Relaxed structures from a DFT study of these cases:
- MoCl5 adsorbed on a full inhibitor layer of octylphosphonic acid (bound by OctPO3H2 → OctPO3H2*; 4.5 per nm²) on amorphous Al2O3 with 7.2 OH per nm²
- the reaction [C8H18O3P]H* + MoCl5 → [C8H18O3P]MoCl4* + HCl at a full inhibitor layer of octylphosphonic acid (bound by OctPO3H2 → OctPO3H2*; 4.5 per nm²) on amorphous Al2O3 with 7.2 OH per nm²
- the reaction MoCl5 → MoCl4* + Cl* at a full inhibitor layer of octylphosphonic acid (bound by OctPO3H2 → OctPO3H2*; 4.5 per nm²) on amorphous Al2O3 with 7.2 OH per nm²
- the reaction O-H* + MoCl5 → O-MoCl4* + HCl at a full inhibitor layer of octylphosphonic acid (bound by OctPO3H2 → OctPO3H2*; 4.5 per nm²) on amorphous Al2O3 with 7.2 OH per nm²
- MoCl5 adsorbed on a full inhibitor layer of octylphosphonic acid (bound by OctPO3H2 → OctPO3H2*; 4.5 per nm²), less one molecule per cell, on amorphous Al2O3 with 7.2 OH per nm²
- the reaction [C8H17O3P]H* + MoCl5 → [C8H17O3P]MoCl4* + HCl at a full inhibitor layer of octylphosphonic acid (bound by OctPO3H2 → OctPO3H2*; 4.5 per nm²), less one molecule per cell, on amorphous Al2O3 with 7.2 OH per nm²
- the reaction O-H* + MoCl5 → O-MoCl4* + HCl at a full inhibitor layer of octylphosphonic acid (bound by OctPO3H2 → OctPO3H2*; 4.5 per nm²), less one molecule per cell, on amorphous Al2O3 with 7.2 OH per nm²
- the reaction MoCl5 → MoCl4* + Cl* at a full inhibitor layer of octylphosphonic acid (bound by OctPO3H2 → OctPO3H2*; 4.5 per nm²), less one molecule per cell, on amorphous Al2O3 with 7.2 OH per nm²

They can include metastable forms and reference structures, such as a clean host or a free molecule. Learned potentials proposed many of the starting structures, and made any amorphous part.

A slab (Al36C40Cl4H108MoO76P5, net moment 1 μB), relaxed in r2SCAN+rVV10 with the first 52 atoms held:
270
Lattice="10.3634 0 0 -0.0736 10.699 0 0 0 37.5" pbc="T T F"
H 0.559 4.656 6
H 9.607 0.713 6.199
H 5.632 10.403 6.731
O 0.467 5.129 6.829
O 9.748 10.666 6.761
H 9.216 6.821 7.071
O 5.081 10.394 7.52
H 5.85 3.325 7.611
H 1.074 0.032 7.696
O 8.667 6.339 7.703
O 9.895 2.857 7.856
O 7.309 9.059 7.923
O 7.394 1.112 8.008
O 5.21 2.731 8.013
O 2.407 3.369 8.13
Al 9.449 4.684 8.081
Al 1.776 5.05 8.104
O 2.843 6.349 8.106
Al 8.641 10.293 8.097
O 1.708 0.529 8.281
Al 1.059 2.227 8.485
Al 5.694 1.061 8.626
O 7.882 4.029 8.639
O 9.609 8.793 8.656
Al 5.698 9.097 8.78
Al 8.473 2.212 8.85
Al 8.071 7.672 8.858
O 3.776 9.044 9.201
Al 3.864 3.176 9.336
O 0.419 4.942 9.326
O 9.387 0.712 9.424
Al 3.141 7.388 9.432
O 4.031 1.361 9.509
O 6.329 7.542 9.528
Al 2.936 10.63 9.5
O 5.972 10.427 9.972
Al 6.879 4.149 10.114
O 0.801 2.328 10.245
O 5.134 4.168 10.174
Al 10.305 8.272 10.16
O 1.593 7.613 10.329
O 9.011 7.104 10.36
O 7.605 2.534 10.503
O 2.728 4.054 10.619
Al 0.226 0.58 10.739
O 4.096 6.629 10.674
Al 0.954 4.024 10.782
O 1.936 10.629 10.955
O 7.274 5.504 11.122
Al 5.875 6.843 11.183
O 9.971 9.604 11.252
Al 4.009 4.947 11.604
Al 5.942 10.115 11.637
Al 8.889 5.915 11.692
O 10.003 4.506 11.906
Al 8.055 1.816 12.106
Al 2.048 7.193 12.08
O 6.393 8.466 12.222
O 9.76 1.268 12.285
O 4.437 10.581 12.437
O 6.934 0.529 12.648
O 5.27 5.963 12.594
O 0.312 7.402 12.623
O 4.58 3.561 12.665
O 2.521 5.609 12.716
Al 2.623 10.381 12.656
Al 10.137 9.108 12.871
O 2.818 8.523 12.96
O 7.732 3.169 13.204
O 2.342 1.474 13.281
O 8.583 5.92 13.492
O 0.983 10.168 13.464
Al 0.546 1.183 13.735
Al 3.571 2.6 13.708
Al 6.057 3.445 13.723
Al 9.436 4.258 13.803
Al 7.112 8.581 13.908
O 8.857 8.627 13.922
Al 5.379 0.295 13.976
O 0.136 2.853 14.241
Al 5.181 6.228 14.273
Al 9.984 6.912 14.289
O 5.14 1.975 14.393
O 0.478 5.355 14.486
Al 2.236 5.449 14.617
O 3.661 10.16 14.744
O 3.605 6.734 14.818
O 6.533 7.214 14.837
Al 2.882 8.399 14.803
O 2.923 3.771 14.88
O 6.001 4.773 14.892
O 6.37 9.898 14.926
H 0.613 3.146 15.029
O 1.095 7.881 15.094
O 10.245 0.595 15.345
Al 7.543 5.759 15.408
H -0.035 10.345 15.377
O 8.511 4.232 15.466
H 3.444 10.566 15.594
H 8.946 0.889 15.734
H 3.318 3.684 15.811
O 9.049 6.834 15.864
H 1.09 7.602 16.021
O 7.987 1.201 16.106
H 8.82 7.741 16.109
Al 8.192 2.922 16.558
O 2.137 5.616 16.614
O 2.985 8.641 16.633
Al 6.85 10.498 16.558
O 8.428 9.419 16.825
O 5.462 0.945 16.88
H 9.145 10.022 17.108
H 5.837 1.88 17.156
O 3.904 3.904 17.274
H 9.813 5.524 17.338
O 7.054 5.849 17.257
O 9.749 2.83 17.39
H 6.107 3.764 17.425
H 4.759 0.673 17.506
O 6.716 3.02 17.504
H 5.279 6.047 17.488
P 3.207 5.191 17.614
H 8.33 8.702 17.6
O 4.369 6.317 17.749
H 0.467 9.088 17.802
P 2.774 9.212 18.02
O 3.044 0.01 18.102
H 2.146 1.107 18.141
O 1.583 1.989 18.166
O 9.408 5.398 18.216
O 6.37 9.739 18.196
O 9.928 0.493 18.379
P 0.07 1.958 18.42
P 8.049 6.198 18.388
H 1.107 7.59 18.422
H 4.168 7.706 18.543
O 8.311 7.67 18.561
C 1.14 8.676 18.556
H 9.076 0.308 19.038
O 3.828 8.535 18.977
C 2.457 5.213 19.263
H 1.585 5.87 19.252
H 2.068 4.202 19.398
P 6.666 10.137 19.633
O 8.066 0.125 19.839
H 7.278 4.426 19.767
C 7.438 5.498 19.922
H 9.936 9.181 19.922
C 10.052 2.649 20.023
H 8.964 2.783 20.033
H 0.122 3.654 20.024
C 0.66 9.087 19.953
O 5.635 0.492 20.057
H 6.451 5.939 20.097
Cl 3.776 2.515 20.19
H 4.385 5.095 20.219
H 1.041 10.088 20.176
H 3.641 6.666 20.297
H 7.06 7.976 20.294
C 3.426 5.599 20.379
C 6.526 8.78 20.791
H 5.479 8.482 20.873
H 9.262 5.15 21.028
H 8.733 6.813 21.042
H 0.514 7.191 20.97
C 8.372 5.781 21.106
H 2.08 7.945 21.126
C 1.008 8.159 21.11
H 9.94 0.893 21.246
H 1.184 1.611 21.208
C 0.114 1.845 21.246
Mo 4.72 1.137 21.615
Cl 3.4 10.002 21.732
C 2.99 5.317 21.814
H 2.966 4.241 22.002
H 1.974 5.686 21.993
H 7.821 9.959 22.092
H 4.952 6.027 22.241
C 7.179 9.077 22.16
H 9.155 3.037 22.44
H 7.85 8.25 22.395
C 0.576 8.791 22.437
H 0.842 9.854 22.421
Cl 6.685 1.874 22.452
C 10.156 2.599 22.532
H 7.297 4.56 22.527
C 7.7 5.576 22.456
H 6.834 6.244 22.517
H 9.847 8.776 22.507
H 0.483 3.445 22.646
C 3.986 6.001 22.754
H 3.696 7.05 22.87
H 5.546 10.072 23.203
C 6.232 9.223 23.338
H 5.574 8.347 23.402
Cl 3.617 1.966 23.491
H 9.034 6.863 23.543
H 9.62 0.809 23.594
H 9.457 5.168 23.646
C 8.606 5.859 23.646
H 2.268 8.121 23.571
C 1.181 8.172 23.688
C 10.199 1.725 23.775
H 0.843 7.136 23.804
H 0.867 1.4 23.957
H 4.768 4.429 23.99
C 4.211 5.366 24.12
H 2.331 4.349 24.431
H 7.448 10.42 24.645
H 4.868 6.022 24.703
C 6.948 9.442 24.66
H 8.596 2.67 24.849
H 7.745 8.696 24.772
H 1.259 9.99 24.824
C 2.967 5.079 24.948
H 7.006 6.451 24.946
C 9.654 2.425 25.011
C 7.866 5.771 24.974
C 0.884 8.966 24.954
H 10.168 3.386 25.141
H 7.446 4.765 25.097
H 2.37 5.99 25.054
H 10.162 9.063 25.092
H 5.157 10.043 25.692
C 6 9.358 25.849
H 5.567 8.349 25.885
H 2.581 8.227 26.048
H 9.337 0.619 26.144
H 9.126 7.133 26.059
H 3.961 3.66 26.216
H 9.6 5.453 26.213
C 8.726 6.117 26.179
C 1.505 8.367 26.211
C 9.799 1.606 26.284
C 3.33 4.549 26.33
H 1.091 7.366 26.377
H 0.499 1.409 26.466
H 1.513 3.437 26.703
H 3.948 5.297 26.844
H 7.073 0.014 27.189
C 2.116 4.211 27.182
C 6.66 9.669 27.184
H 1.478 5.089 27.32
H 7.565 9.056 27.298
H 1.753 10.204 27.336
H 8.111 2.387 27.361
C 1.282 9.223 27.449
C 9.193 2.28 27.508
C 7.971 6.031 27.498
H 7.096 6.69 27.453
H 9.589 3.299 27.59
H 7.579 5.015 27.623
H 0.216 9.394 27.621
H 2.4 3.847 28.171
H 4.823 10.02 28.24
H 1.695 8.754 28.344
H 5.419 8.379 28.367
C 5.736 9.428 28.371
H 9.227 7.418 28.595
H 9.085 0.498 28.74
C 8.836 6.402 28.695
C 9.473 1.518 28.796
H 9.694 5.73 28.779
H 0.185 1.45 28.978
H 8.278 6.349 29.631
H 6.737 0.122 29.75
H 9.016 2.002 29.661
C 6.385 9.765 29.706
H 7.295 9.179 29.856
H 5.715 9.561 30.543

A slab (Al36C32Cl5H90MoO73P4, net moment 1 μB), relaxed in r2SCAN+rVV10 with the first 52 atoms held:
241
Lattice="10.3634 0 0 -0.0736 10.699 0 0 0 37.5" pbc="T T F"
H 0.559 4.656 6
H 9.607 0.713 6.199
H 5.632 10.403 6.731
O 0.467 5.129 6.829
O 9.748 10.666 6.761
H 9.216 6.821 7.071
O 5.081 10.394 7.52
H 5.85 3.325 7.611
H 1.074 0.032 7.696
O 8.667 6.339 7.703
O 9.895 2.857 7.856
O 7.309 9.059 7.923
O 7.394 1.112 8.008
O 5.21 2.731 8.013
O 2.407 3.369 8.13
Al 9.449 4.684 8.081
Al 1.776 5.05 8.104
O 2.843 6.349 8.106
Al 8.641 10.293 8.097
O 1.708 0.529 8.281
Al 1.059 2.227 8.485
Al 5.694 1.061 8.626
O 7.882 4.029 8.639
O 9.609 8.793 8.656
Al 8.473 2.212 8.85
Al 5.698 9.097 8.78
Al 8.071 7.672 8.858
O 3.776 9.044 9.201
Al 3.864 3.176 9.336
O 0.419 4.942 9.326
O 9.387 0.712 9.424
Al 3.141 7.388 9.432
O 4.031 1.361 9.509
O 6.329 7.542 9.528
Al 2.936 10.63 9.5
O 5.972 10.427 9.972
Al 6.879 4.149 10.114
O 0.801 2.328 10.245
O 5.134 4.168 10.174
Al 10.305 8.272 10.16
O 1.593 7.613 10.329
O 9.011 7.104 10.36
O 7.605 2.534 10.503
O 2.728 4.054 10.619
Al 0.226 0.58 10.739
O 4.096 6.629 10.674
Al 0.954 4.024 10.782
O 1.936 10.629 10.955
O 7.274 5.504 11.122
Al 5.875 6.843 11.183
O 9.971 9.604 11.252
Al 4.009 4.947 11.604
Al 5.962 10.114 11.627
Al 8.887 5.922 11.699
O 9.994 4.51 11.897
Al 8.07 1.838 12.106
Al 2.033 7.187 12.085
O 6.422 8.462 12.198
O 9.774 1.267 12.294
O 4.437 10.549 12.416
O 6.915 0.576 12.606
O 5.26 5.977 12.602
O 0.305 7.417 12.634
Al 2.626 10.358 12.639
O 4.606 3.558 12.688
O 2.516 5.604 12.709
Al 10.138 9.116 12.88
O 2.811 8.515 12.97
O 7.758 3.19 13.207
O 2.388 1.459 13.256
O 8.573 5.958 13.496
O 0.979 10.187 13.469
Al 0.617 1.219 13.696
Al 3.597 2.594 13.719
Al 6.085 3.42 13.75
Al 9.415 4.279 13.81
Al 5.37 0.279 13.937
Al 7.127 8.523 13.875
O 8.871 8.652 13.967
O 0.128 2.856 14.223
Al 5.18 6.19 14.295
Al 9.967 6.932 14.325
O 5.149 1.944 14.436
O 0.453 5.37 14.438
Al 2.205 5.445 14.616
O 2.857 3.743 14.845
O 3.596 6.686 14.836
O 6.521 7.206 14.844
Al 2.906 8.364 14.809
O 6.456 9.924 14.812
O 3.736 10.124 14.762
O 6.022 4.747 14.894
H 0.65 3.189 14.964
O 1.101 7.889 15.105
O 0.249 0.707 15.486
O 8.565 4.27 15.503
Al 7.524 5.748 15.484
H 0.319 10.463 15.63
H 9.586 0.95 15.716
H 3.585 10.472 15.653
H 2.82 3.44 15.811
O 8.277 1.321 15.853
O 9.026 6.884 15.939
H 1.108 7.623 16.037
Al 7.242 0.001 16.222
H 8.761 7.784 16.181
Al 8.326 2.925 16.581
O 1.958 5.587 16.561
O 3.012 8.597 16.611
O 5.941 0.701 17.19
O 6.937 5.783 17.223
O 8.106 9.543 17.227
H 6.131 1.723 17.395
O 2.657 3.289 17.374
H 6.242 3.765 17.397
O 6.799 2.981 17.478
H 5.132 0.267 17.666
O 9.703 2.793 17.686
P 2.615 4.777 17.667
H 9.317 6.418 17.718
O 4.137 5.211 17.832
H 7.584 8.885 17.843
H 8.719 10.161 17.851
H 4.218 6.18 17.957
P 3.27 8.993 18.054
H 1.815 2.259 18.183
O 3.911 10.333 18.239
P 7.352 6.458 18.523
H 1.067 9.671 18.46
O 9.472 0.387 18.628
O 8.941 6.416 18.627
H 1.233 7.924 18.584
O 6.845 7.889 18.638
O 1.29 1.605 18.748
O 4.182 7.842 18.698
H 5.167 8.021 18.712
P 10.095 1.749 18.754
C 1.69 8.875 18.881
H 0.759 4.999 19.139
C 1.837 5.156 19.236
H 1.984 6.23 19.389
H 6.966 4.443 19.677
C 6.753 5.494 19.897
H 5.663 5.6 19.869
H 8.514 2.529 20.289
C 9.609 2.473 20.32
H 9.975 3.505 20.337
H 2.112 3.348 20.382
C 2.421 4.396 20.429
H 3.515 4.398 20.368
C 1.759 8.998 20.397
H 2.014 10.032 20.657
Cl 4.331 1.478 20.794
H 2.575 8.373 20.773
H 9.999 9.193 20.758
H 0.237 7.548 20.873
C 0.478 8.591 21.118
Cl 6.977 10.411 21.065
C 7.289 5.9 21.269
H 8.343 5.614 21.354
H 7.251 6.99 21.383
H 9.675 0.694 21.527
H 0.786 1.646 21.593
C 10.055 1.72 21.566
C 1.993 5.006 21.758
H 0.9 5.123 21.772
H 2.398 6.025 21.836
H 6.454 4.156 22.222
Mo 5.15 0.101 22.311
H 5.431 5.579 22.293
C 6.475 5.244 22.378
Cl 4.76 8.576 22.428
C 0.661 8.751 22.62
H 8.461 2.562 22.725
C 9.543 2.404 22.826
H 0.82 9.81 22.849
H 1.988 3.184 22.905
H 9.988 3.404 22.909
H 1.592 8.246 22.914
H 3.509 4.045 22.96
C 2.421 4.19 22.971
H 9.72 7.159 23.259
H 8.962 8.743 23.26
C 9.899 8.218 23.491
Cl 3.325 0.413 23.705
C 6.987 5.545 23.778
Cl 6.417 0.974 23.937
H 8.003 5.143 23.889
H 7.074 6.631 23.907
H 9.332 0.63 24.01
C 9.806 1.616 24.099
H 0.519 1.426 24.204
H 0.929 5.073 24.243
C 2.001 4.836 24.286
H 2.513 5.802 24.396
H 5.98 3.891 24.718
H 5.08 5.395 24.757
C 6.089 4.974 24.867
C 10.226 8.365 24.973
H 8.235 2.604 25.187
H 0.812 7.853 25.178
H 0.037 9.424 25.203
C 9.284 2.32 25.343
H 1.762 3.008 25.392
H 9.825 3.265 25.483
C 2.27 3.973 25.511
H 3.34 3.739 25.574
H 8.988 6.755 25.649
H 8.202 8.319 25.693
C 9.153 7.81 25.895
C 6.591 5.24 26.28
H 7.603 4.829 26.393
H 6.685 6.322 26.434
H 8.852 0.534 26.457
C 9.392 1.479 26.605
H 0.749 4.897 26.715
H 0.078 1.201 26.771
C 1.809 4.629 26.807
H 2.344 5.577 26.941
H 5.597 3.576 27.207
H 4.679 5.066 27.235
C 5.688 4.659 27.358
C 9.506 7.94 27.37
H 0.076 7.417 27.593
H 7.791 2.424 27.673
H 9.641 8.988 27.651
C 8.847 2.183 27.84
H 1.46 2.804 27.921
H 9.361 3.144 27.963
C 2.011 3.742 28.028
H 8.727 7.519 28.01
H 3.065 3.488 28.159
C 6.188 4.946 28.767
H 1.666 4.228 28.942
H 7.191 4.538 28.917
H 6.24 6.022 28.948
H 8.464 0.403 29.016
C 8.992 1.355 29.109
H 10.043 1.13 29.309
H 5.533 4.512 29.524
H 8.591 1.876 29.98

A slab (Al36C32Cl5H90MoO73P4, net moment 1 μB), relaxed in r2SCAN+rVV10 with the first 52 atoms held:
241
Lattice="10.3634 0 0 -0.0736 10.699 0 0 0 37.5" pbc="T T F"
H 0.559 4.656 6
H 9.607 0.713 6.199
H 5.632 10.403 6.731
O 0.467 5.129 6.829
O 9.748 10.666 6.761
H 9.216 6.821 7.071
O 5.081 10.394 7.52
H 5.85 3.325 7.611
H 1.074 0.032 7.696
O 8.667 6.339 7.703
O 9.895 2.857 7.856
O 7.309 9.059 7.923
O 7.394 1.112 8.008
O 5.21 2.731 8.013
O 2.407 3.369 8.13
Al 9.449 4.684 8.081
Al 1.776 5.05 8.104
O 2.843 6.349 8.106
Al 8.641 10.293 8.097
O 1.708 0.529 8.281
Al 1.059 2.227 8.485
Al 5.694 1.061 8.626
O 7.882 4.029 8.639
O 9.609 8.793 8.656
Al 8.473 2.212 8.85
Al 5.698 9.097 8.78
Al 8.071 7.672 8.858
O 3.776 9.044 9.201
Al 3.864 3.176 9.336
O 0.419 4.942 9.326
O 9.387 0.712 9.424
Al 3.141 7.388 9.432
O 4.031 1.361 9.509
O 6.329 7.542 9.528
Al 2.936 10.63 9.5
O 5.972 10.427 9.972
Al 6.879 4.149 10.114
O 0.801 2.328 10.245
O 5.134 4.168 10.174
Al 10.305 8.272 10.16
O 1.593 7.613 10.329
O 9.011 7.104 10.36
O 7.605 2.534 10.503
O 2.728 4.054 10.619
Al 0.226 0.58 10.739
O 4.096 6.629 10.674
Al 0.954 4.024 10.782
O 1.936 10.629 10.955
O 7.274 5.504 11.122
Al 5.875 6.843 11.183
O 9.971 9.604 11.252
Al 4.009 4.947 11.604
Al 5.962 10.127 11.634
Al 8.88 5.927 11.697
O 9.987 4.518 11.888
Al 8.074 1.835 12.104
Al 2.037 7.193 12.09
O 6.419 8.466 12.2
O 9.78 1.268 12.292
O 4.432 10.537 12.437
O 6.925 0.578 12.602
O 5.263 5.968 12.593
O 0.316 7.442 12.649
Al 2.62 10.341 12.649
O 4.603 3.554 12.707
O 2.511 5.596 12.692
Al 10.131 9.134 12.881
O 2.822 8.502 12.996
O 7.766 3.19 13.206
O 2.404 1.455 13.255
O 8.569 5.977 13.494
O 0.975 10.194 13.472
Al 0.635 1.232 13.682
Al 3.599 2.589 13.746
Al 6.093 3.396 13.753
Al 9.423 4.293 13.79
Al 7.126 8.534 13.874
Al 5.311 0.244 13.98
O 8.87 8.665 13.97
O 0.158 2.882 14.182
Al 5.196 6.168 14.282
Al 9.978 6.957 14.328
O 0.455 5.395 14.392
O 5.146 1.925 14.457
Al 2.201 5.428 14.58
O 3.603 6.632 14.817
O 6.516 7.209 14.834
O 6.457 9.94 14.821
O 3.708 10.086 14.822
H 0.708 3.218 14.902
O 2.854 3.735 14.88
O 6.044 4.735 14.886
Al 2.954 8.331 14.851
O 1.145 7.925 15.172
O 0.328 0.779 15.491
O 8.602 4.3 15.49
Al 7.545 5.763 15.456
H 9.677 1.005 15.728
H 0.422 10.55 15.692
H 3.596 10.454 15.739
O 8.338 1.379 15.835
H 2.924 3.521 15.868
O 9.034 6.903 15.936
H 1.161 7.52 16.056
Al 7.3 0.057 16.177
H 8.786 7.813 16.163
O 1.847 5.607 16.49
Al 8.38 2.97 16.578
O 3.295 8.31 16.712
O 8.22 9.578 17.101
O 6.926 5.765 17.197
O 6.063 0.723 17.259
H 5.081 0.457 17.38
H 6.233 1.776 17.399
O 6.836 3.02 17.447
H 6.287 3.807 17.357
H 3.867 6.629 17.427
O 3.602 10.696 17.424
O 2.878 3.508 17.47
O 9.717 2.883 17.743
P 2.552 4.975 17.678
H 7.666 8.928 17.712
H 8.877 10.159 17.678
H 9.292 6.46 17.78
O 3.909 5.777 17.912
P 3.332 9.286 17.908
H 1.934 2.47 18.246
O 9.805 0.388 18.327
H 1.062 9.782 18.25
P 7.277 6.552 18.449
O 6.827 8.007 18.391
H 1.447 8.109 18.632
P 10.202 1.783 18.716
O 8.856 6.49 18.659
H 5.308 8.517 18.654
C 1.778 9.142 18.774
O 1.385 1.906 18.877
O 4.387 8.773 18.949
H 0.587 4.74 18.951
C 1.548 5.227 19.136
H 1.338 6.3 19.17
H 7.493 2.226 19.601
H 5.496 5.713 19.635
C 6.559 5.789 19.887
H 6.938 4.767 19.969
H 7.952 0.668 20.256
C 9.52 2.137 20.34
C 1.782 9.486 20.263
C 8.043 1.748 20.418
H 10.015 9.779 20.41
H 2.042 10.542 20.39
H 9.662 3.204 20.546
C 2.14 4.789 20.477
H 3.203 5.048 20.531
H 2.075 3.701 20.569
H 0.168 8.144 20.759
H 2.562 8.907 20.77
H 6.973 7.655 20.912
C 0.432 9.199 20.914
H 5.368 2.162 20.966
H 10.111 1.584 21.078
C 6.753 6.614 21.17
H 0.312 5.371 21.454
H 4.649 6.899 21.458
H 5.853 0.606 21.611
C 1.394 5.472 21.619
H 1.599 6.55 21.575
C 7.381 2.115 21.738
H 7.626 6.248 21.722
C 5.918 1.687 21.789
H 7.452 3.2 21.897
C 5.516 6.6 22.061
H 5.315 5.578 22.409
C 0.436 9.51 22.403
H 3.198 1.951 22.469
H 0.646 10.577 22.549
H 7.929 1.652 22.571
H 8.66 9.658 22.645
H 5.848 8.554 22.881
H 1.271 8.979 22.882
C 1.736 4.959 23.008
H 9.317 8.07 22.998
H 3.797 0.438 23.127
C 5.257 2.024 23.116
H 1.488 3.892 23.078
C 9.506 9.145 23.121
H 2.818 5.034 23.174
C 5.645 7.54 23.25
C 3.825 1.527 23.265
H 5.274 3.112 23.268
H 3.532 7.831 23.534
H 6.517 7.256 23.848
H 5.862 1.596 23.928
H 10.278 5.64 23.924
H 1.229 6.798 24
C 0.996 5.729 24.095
C 4.41 7.561 24.137
H 1.131 1.704 24.174
H 4.22 6.548 24.515
C 3.248 1.885 24.629
C 9.547 9.486 24.606
H 3.226 2.975 24.737
Cl 7.511 4.556 24.665
H 9.674 10.569 24.729
H 1.874 0.221 24.772
C 1.867 1.308 24.882
H 4.694 9.538 24.946
H 7.427 9.506 24.955
H 0.076 9.027 25.052
H 8.186 7.956 25.254
C 4.524 8.517 25.317
H 3.934 1.523 25.403
C 8.32 9.037 25.384
C 1.32 5.271 25.508
H 1.106 4.2 25.606
H 2.406 8.706 25.604
H 2.396 5.386 25.687
H 1.511 1.538 25.888
H 5.41 8.257 25.911
C 3.294 8.501 26.214
H 9.838 5.9 26.412
H 0.738 7.11 26.453
Cl 9.227 2.643 26.559
C 0.55 6.037 26.576
H 3.161 7.489 26.612
Mo 7.132 3.611 26.659
Cl 5.04 4.593 26.698
C 8.416 9.362 26.868
Cl 6.226 1.6 26.966
H 8.562 10.435 27.025
H 3.449 10.522 26.981
H 9.265 8.846 27.325
H 7.514 9.064 27.408
C 3.37 9.5 27.359
C 0.92 5.609 27.988
H 4.244 9.308 27.987
H 2.485 9.451 27.996
H 0.697 4.55 28.146
H 1.99 5.75 28.169
Cl 7.764 4.862 28.39
H 0.377 6.181 28.743
